Simulation summary

## α-cristobalite SiO₂(101) with 4.9 single Si-OH groups per nm², reaction O-Ge(OEt)3* + Sb(SiMe3)3 → O-Ge(OEt)2(Sb(SiMe3)2)* + SiMe3(OEt) (ligand swap with a co-reactant; following O-H* + Ge(OEt)4 → O-Ge(OEt)3* + EtOH; the grafted Ge is bonded to one O of the surface), surface cell area 1.63 nm²
r²SCAN+rVV10 results
interatomic distance of the newly created Ge-Sb bond in the reaction product: 2.59 Å